Calculated properties

Formula & Symmetry & Case & Functional & Distance from Pb to its nearest atom (on the site nearest the fault plane) [Å] & Distance from Pb to its nearest atom (far from the fault) [Å] & Relaxation volume (far from the fault) [Å³] \\
\hline
aluminum (Al) & Fm-3m, No. 225 & Pb replacing Al at the peak of the γ-surface path for a 1/6[11-2] displacement on (111) & DFT-r2SCAN & 2.915 & 2.93 & 16.6 \\